1. rutile (titania), point defect Pd(Ti): r2SCAN with HSE06 band edges (remark: further charges may be stable) ZPL energy for hole capture by the -1 charge state 2.00 eV, structural relaxation energy after a defect of charge -1 captures a hole 0.77 eV, average phonon energy ⟨ħω⟩ for hole trapping at a defect of charge -1 80 meV, lower limit of the Huang-Rhys parameter for hole capture at q = -1 9.6, classical barrier ΔE_b for non-radiative hole capture in the -1 charge state 0.50 eV, photoluminescence peak energy for radiative recombination of a valence-band hole with the defect in charge state -1 1.24 eV
2. Lu1 Te2 Tl1 (space group R-3m, No. 166), point defect F(Te): r2SCAN+rVV10 with HSE06 band edges ZPL energy for hole capture by the 0 charge state 0.53 eV, structural relaxation energy after a defect of charge 0 captures a hole 0.29 eV, average phonon energy ⟨ħω⟩ for hole trapping at a defect of charge 0 12 meV, lower limit of the Huang-Rhys parameter for hole capture at q = 0 24.3, classical barrier ΔE_b for non-radiative hole capture in the 0 charge state 0.05 eV
3. S2I2O11 (space group P21/c), interstitial Li: r2SCAN+rVV10 with HSE06 band edges (remark: further charges may be stable) ZPL energy for hole capture by the 0 charge state 3.42 eV, structural relaxation energy after a defect of charge 0 captures a hole 1.59 eV, average phonon energy ⟨ħω⟩ for hole trapping at a defect of charge 0 46 meV, lower limit of the Huang-Rhys parameter for hole capture at q = 0 34.3, classical barrier ΔE_b for non-radiative hole capture in the 0 charge state 0.53 eV, photoluminescence peak energy for radiative recombination of a valence-band hole with the defect in charge state 0 1.83 eV
4. B-Ta2O5 (space group C2/c), interstitial As: r2SCAN with HSE06 band edges (remark: further charges may be stable) ZPL energy for hole capture by the -1 charge state 3.48 eV, structural relaxation energy after a defect of charge -1 captures a hole 0.80 eV, average phonon energy ⟨ħω⟩ for hole trapping at a defect of charge -1 61 meV, lower limit of the Huang-Rhys parameter for hole capture at q = -1 13.0, classical barrier ΔE_b for non-radiative hole capture in the -1 charge state 2.25 eV, photoluminescence peak energy for radiative recombination of a valence-band hole with the defect in charge state -1 2.68 eV
5. Cs1 Na1 O3 Ti1 (space group Cmcm, No. 63), point defect Mg(Na): r2SCAN with HSE06 band edges (remark: further charges may be stable) ZPL energy for hole capture by the 0 charge state 4.18 eV, structural relaxation energy after a defect of charge 0 captures a hole 0.97 eV, average phonon energy ⟨ħω⟩ for hole trapping at a defect of charge 0 70 meV, lower limit of the Huang-Rhys parameter for hole capture at q = 0 13.9, classical barrier ΔE_b for non-radiative hole capture in the 0 charge state 2.65 eV, photoluminescence peak energy for radiative recombination of a valence-band hole with the defect in charge state 0 3.21 eV
6. Ca4 Ge1 P4 (space group P42/nmc, No. 137), point defect C(P): r2SCAN with HSE06 band edges (remark: further charges may be stable) ZPL energy for hole capture by the -1 charge state 0.64 eV, structural relaxation energy after a defect of charge -1 captures a hole 0.34 eV, average phonon energy ⟨ħω⟩ for hole trapping at a defect of charge -1 15 meV, lower limit of the Huang-Rhys parameter for hole capture at q = -1 23.1, classical barrier ΔE_b for non-radiative hole capture in the -1 charge state 0.07 eV
7. AlVO4 (space group P-1), interstitial H: r2SCAN with HSE06 band edges ZPL energy for hole capture by the 0 charge state 3.26 eV, structural relaxation energy after a defect of charge 0 captures a hole 1.07 eV, average phonon energy ⟨ħω⟩ for hole trapping at a defect of charge 0 85 meV, lower limit of the Huang-Rhys parameter for hole capture at q = 0 12.6, classical barrier ΔE_b for non-radiative hole capture in the 0 charge state 1.13 eV, photoluminescence peak energy for radiative recombination of a valence-band hole with the defect in charge state 0 2.20 eV
8. Ba2NdSbO6 (space group R-3), W on Sb's site: r2SCAN with HSE06 band edges (remark: further charges may be stable) ZPL energy for hole capture by the 0 charge state 4.11 eV, structural relaxation energy after a defect of charge 0 captures a hole 0.88 eV, average phonon energy ⟨ħω⟩ for hole trapping at a defect of charge 0 87 meV, lower limit of the Huang-Rhys parameter for hole capture at q = 0 10.1, classical barrier ΔE_b for non-radiative hole capture in the 0 charge state 2.98 eV, photoluminescence peak energy for radiative recombination of a valence-band hole with the defect in charge state 0 3.24 eV